| Formula | Symmetry | System | Functional | Remark | Result |
|---|---|---|---|---|---|
| hafnia | No. 29 | C_O, O site with Hf coordination number 4 and average bond distance 2.18 Å, supercell moment 1 μB for charge +3, 0 μB for charge +2 | HISS + one-dimensional multiphonon theory with HSE06 coupling | it has rearranged away from the named sites; other routes probably dominate; such values missed their lab check badly, and real capture can be far faster | direct multiphonon capture cross-section at 300 K (electron capture at charge +3) 4.4e-23 cm² |
| monoclinic ZrO2 | P21/c | Tc on Zr's site, net spin 2 μB at charge -3 and 1 μB at charge -4, in a metastable form at charge -3 | HISS + one-dimensional multiphonon theory with HSE06 coupling | one charge is never the lowest (negative U); the carrier changes its orbital on the way; one vibration describes it poorly; from an extrapolated curve; the repulsion is overstated; such values missed their lab check badly, and real capture can be far faster | direct multiphonon capture cross-section at 300 K (electron capture at charge -3) 1.4e-24 cm² |
| rutile tin dioxide | No. 136 | tin-site vanadium, total magnetic moment 1 μB for q = +2 and 0 μB for q = +1 | HISS + one-dimensional multiphonon theory with HSE06 coupling | such values missed their lab check badly, and real capture can be far faster | direct multiphonon capture cross-section at 300 K (hole capture at charge +1) 1.6e-18 cm² |
| tetragonal STO | No. 140 | Os_Ti, total magnetic moment 2 μB for q = 0 and 1 μB for q = -1 | DD-r2SCAN + one-dimensional multiphonon theory with HSE06 coupling | the carrier changes its orbital on the way; depends on the cell's size; may include a distortion of the host itself; such values missed their lab check badly, and real capture can be far faster | direct multiphonon capture cross-section at 300 K (electron capture at charge 0) 9e-15 cm² |
| 4H-silicon carbide | No. 186 | H_i–As_Si complex, cubic-like Si lattice site (k), N↑ − N↓ = 1 at charge +1 and 0 at charge 0 (moments in μB), local-minimum but not lowest-energy structure at charge +1 | HSE06 + one-dimensional multiphonon theory | one charge is never the lowest (negative U); such values missed their lab check badly, and real capture can be far faster | direct multiphonon capture cross-section at 300 K (hole capture at charge 0) 2.5e-16 cm²; direct multiphonon capture cross-section at 150 K (hole capture at charge 0) 3.5e-16 cm²; direct multiphonon capture cross-section at 450 K (hole capture at charge 0) 2e-16 cm²; direct multiphonon capture coefficient at 300 K (hole capture at charge 0) 2.2e-09 cm³/s; activation energy of the capture cross-section near 300 K (hole capture at charge 0) -0.01 eV |
| tetragonal germania | - | Ni_Ge, total magnetic moment 0 μB for q = 0 and 1 μB for q = -1 | HSE06 + one-dimensional multiphonon theory | other routes probably dominate; such values missed their lab check badly, and real capture can be far faster | direct multiphonon capture cross-section at 300 K (hole capture at charge -1) 1e-20 cm²; direct multiphonon capture cross-section at 150 K (hole capture at charge -1) 2e-20 cm²; direct multiphonon capture cross-section at 450 K (hole capture at charge -1) 6.8e-21 cm²; direct multiphonon capture coefficient at 300 K (hole capture at charge -1) 1.1e-13 cm³/s; activation energy of the capture cross-section near 300 K (hole capture at charge -1) -0.03 eV |
| zinc-blende gallium arsenide | - | H_i–V_As complex, total magnetic moment 1 μB for q = +1 and 0 μB for q = 0 | HISS + one-dimensional multiphonon theory with HSE06 coupling | one charge is never the lowest (negative U); one vibration describes it poorly; such values missed their lab check badly, and real capture can be far faster | direct multiphonon capture cross-section at 300 K (hole capture at charge 0) 5.2e-15 cm² |
| IGZO | No. 10 | Si_Ga–N_O complex, ordered cations, at the O site with nearest neighbours 2 Ga + 2 Zn (d_avg = 2.03 Å), spin moment 1 μB in the +3 charge state and 0 μB in the +2 charge state | DD-r2SCAN + one-dimensional multiphonon theory with HSE06 coupling | the pair isn't bound at some charges; the carrier changes its orbital on the way; such values missed their lab check badly, and real capture can be far faster | direct multiphonon capture cross-section at 300 K (electron capture at charge +3) 1e-15 cm² |
| germanium-I | - | S_Ge–Bi_Ge complex, total magnetic moment 1 μB for q = 0 and 0 μB for q = -1 | HSE06 + one-dimensional multiphonon theory | it has rearranged away from the named sites; one charge is never the lowest (negative U); the carrier changes its orbital on the way; from an extrapolated curve; such values missed their lab check badly, and real capture can be far faster | direct multiphonon capture cross-section at 300 K (electron capture at charge 0) 3.3e-15 cm²; direct multiphonon capture cross-section at 150 K (electron capture at charge 0) 1.8e-15 cm²; direct multiphonon capture cross-section at 450 K (electron capture at charge 0) 3.5e-15 cm²; direct multiphonon capture coefficient at 300 K (electron capture at charge 0) 8.3e-08 cm³/s; activation energy of the capture cross-section near 300 K (electron capture at charge 0) 0.01 eV |
| cubic Sc2O3 | Ia-3 | Mg on Sc's site, on the Sc site with 6 O neighbours at a mean 2.12 Å, net spin 1 μB at charge 0 and 0 μB at charge -1, in a metastable form at charge 0 | HISS + one-dimensional multiphonon theory with HSE06 coupling | the same atoms are lower as another defect; from an extrapolated curve; near or past the s-wave limit, so it only shows fast capture; such values missed their lab check badly, and real capture can be far faster | direct multiphonon capture cross-section at 300 K (hole capture at charge -1) 2.2e-13 cm² |
| c-boron nitride | - | V_N, total magnetic moment 1 μB for q = +2 and 0 μB for q = +1 | HISS + one-dimensional multiphonon theory with HSE06 coupling | other routes probably dominate; such values missed their lab check badly, and real capture can be far faster | direct multiphonon capture cross-section at 300 K (hole capture at charge +1) 3.8e-22 cm² |
| diamond cubic silicon | - | interstitial vanadium atom next to a gold substitutional, total magnetic moment 1 μB for q = +1 and 2 μB for q = 0 | HSE06 + one-dimensional multiphonon theory | may be a broken-symmetry spin state; from an extrapolated curve; other routes probably dominate; such values missed their lab check badly, and real capture can be far faster | direct multiphonon capture cross-section at 300 K (hole capture at charge 0) 5.5e-16 cm²; direct multiphonon capture cross-section at 150 K (hole capture at charge 0) 1.3e-16 cm²; direct multiphonon capture cross-section at 450 K (hole capture at charge 0) 1.1e-15 cm²; direct multiphonon capture coefficient at 300 K (hole capture at charge 0) 8.6e-09 cm³/s; activation energy of the capture cross-section near 300 K (hole capture at charge 0) 0.05 eV |
| ordered Hf0.5Zr0.5O2 | No. 7 | Sb_Hf, N↑ − N↓ equivalent to 1 μB at q = -2 and 0 μB at q = -3, higher-lying local minimum at q = -2 | HISS + one-dimensional multiphonon theory with HSE06 coupling | one charge is never the lowest (negative U); the same atoms are lower as another defect; such values missed their lab check badly, and real capture can be far faster | direct multiphonon capture cross-section at 300 K (electron capture at charge -2) 7.8e-19 cm² |
| alpha-gallium nitride | - | V_Ga–Si_Ga complex, total magnetic moment 2 μB for q = 0 and 1 μB for q = -1 | HISS + one-dimensional multiphonon theory with HSE06 coupling | the spin is unsure; from an extrapolated curve; such values missed their lab check badly, and real capture can be far faster | direct multiphonon capture cross-section at 300 K (electron capture at charge 0) 5e-24 cm² |
| alpha-quartz SiO2 | P3221 | Al on Si's site next to As on Si's site, net spin 0 μB at charge 0 and 1 μB at charge -1 | HSE06 + one-dimensional multiphonon theory | one charge is never the lowest (negative U); other routes probably dominate; such values missed their lab check badly, and real capture can be far faster | direct multiphonon capture cross-section at 300 K (hole capture at charge -1) 2.6e-24 cm²; direct multiphonon capture cross-section at 450 K (hole capture at charge -1) 2.1e-23 cm²; direct multiphonon capture coefficient at 300 K (hole capture at charge -1) 1.5e-17 cm³/s; activation energy of the capture cross-section near 300 K (hole capture at charge -1) 0.10 eV |
| zinc-blende Si0.5Ge0.5 | - | Ir_Si, ordered-alloy cell, N↑ − N↓ equivalent to 0 μB with defect charge +1 and 1 μB with defect charge 0 | DD-r2SCAN + one-dimensional multiphonon theory with HSE06 coupling | from an extrapolated curve; other routes probably dominate; such values missed their lab check badly, and real capture can be far faster | direct multiphonon capture cross-section at 300 K (electron capture at charge +1) 8.7e-22 cm² |
| monoclinic gallium(III) oxide | - | V_Ga–S_O complex, Ga site with 4 O neighbours at a mean 1.84 Å and O site with 3 Ga neighbours at a mean 1.87 Å, magnetic moment 0 μ_B at q = +1 and 1 μ_B at q = 0 | HISS + one-dimensional multiphonon theory with HSE06 coupling | one charge is never the lowest (negative U); the same atoms are lower as another defect; a lower electronic state was found; it has rearranged away from the named sites; the host also self-traps holes; such values missed their lab check badly, and real capture can be far faster | direct multiphonon capture cross-section at 300 K (hole capture at charge 0) 4.9e-20 cm² |
| alpha-Al2O3 | R-3c | Si on Al's site next to interstitial H, net spin 1 μB at charge -1 and 0 μB at charge -2, in a metastable form at charge -2 | HSE06 + one-dimensional multiphonon theory | such values missed their lab check badly, and real capture can be far faster | direct multiphonon capture cross-section at 300 K (electron capture at charge -1) 4.8e-17 cm²; direct multiphonon capture cross-section at 150 K (electron capture at charge -1) 1e-17 cm²; direct multiphonon capture cross-section at 450 K (electron capture at charge -1) 1.1e-16 cm²; direct multiphonon capture coefficient at 300 K (electron capture at charge -1) 9.1e-10 cm³/s; activation energy of the capture cross-section near 300 K (electron capture at charge -1) 0.06 eV |
| hafnium silicate | No. 141 | Y_Hf, total magnetic moment 1 μB for q = 0 and 0 μB for q = -1 | HISS + one-dimensional multiphonon theory with HSE06 coupling | the carrier changes its orbital on the way; from an extrapolated curve; other routes probably dominate; near or past the s-wave limit, so it only shows fast capture; such values missed their lab check badly, and real capture can be far faster | direct multiphonon capture cross-section at 300 K (hole capture at charge -1) 1.9e-14 cm² |
| beta-silicon nitride | - | Si_N–B_Si complex, N site with Si coordination number 3 and average bond distance 1.73 Å, supercell moment 0 μB for charge +2, 1 μB for charge +1 | HISS + one-dimensional multiphonon theory with HSE06 coupling | depends on where the coupling is taken; such values missed their lab check badly, and real capture can be far faster | direct multiphonon capture cross-section at 300 K (hole capture at charge +1) 1.9e-20 cm² |
| c-boron arsenide | - | Mn_B, total magnetic moment 3 μB for q = +1 and 4 μB for q = 0 | HSE06 + one-dimensional multiphonon theory | may be a broken-symmetry spin state; such values missed their lab check badly, and real capture can be far faster | direct multiphonon capture cross-section at 300 K (hole capture at charge 0) 1.3e-14 cm²; direct multiphonon capture cross-section at 150 K (hole capture at charge 0) 2.3e-14 cm²; direct multiphonon capture cross-section at 450 K (hole capture at charge 0) 8.8e-15 cm²; direct multiphonon capture coefficient at 300 K (hole capture at charge 0) 2.2e-07 cm³/s; activation energy of the capture cross-section near 300 K (hole capture at charge 0) -0.02 eV |
| wurtzite aluminum nitride | - | V_N–V_Al complex, total magnetic moment 0 μB for q = 0 and 1 μB for q = -1 | HISS + one-dimensional multiphonon theory with HSE06 coupling | a lower electronic state was found; depends on where the coupling is taken; such values missed their lab check badly, and real capture can be far faster | direct multiphonon capture cross-section at 300 K (electron capture at charge 0) 5.8e-23 cm² |
| rutile TiO2 | P42/mnm | Ir on Ti's site, net spin 3 μB at charge +2 and 2 μB at charge +1 | HSE06 + one-dimensional multiphonon theory | depends on the cell's size; the host also self-traps holes; other routes probably dominate; such values missed their lab check badly, and real capture can be far faster | direct multiphonon capture cross-section at 300 K (hole capture at charge +1) 3.9e-19 cm²; direct multiphonon capture cross-section at 150 K (hole capture at charge +1) 4.8e-19 cm²; direct multiphonon capture cross-section at 450 K (hole capture at charge +1) 3.3e-19 cm²; direct multiphonon capture coefficient at 300 K (hole capture at charge +1) 2.8e-12 cm³/s; activation energy of the capture cross-section near 300 K (hole capture at charge +1) -0.01 eV |
| bixbyite indium(III) oxide | - | Pd_In, In site with O coordination number 6 and average bond distance 2.18 Å, supercell moment 0 μB for charge +1, 1 μB for charge 0 | r2SCAN + one-dimensional multiphonon theory with HSE06 coupling | one charge would lose its carrier to a band; the host also self-traps holes; such values missed their lab check badly, and real capture can be far faster | direct multiphonon capture cross-section at 300 K (hole capture at charge 0) 1e-17 cm² |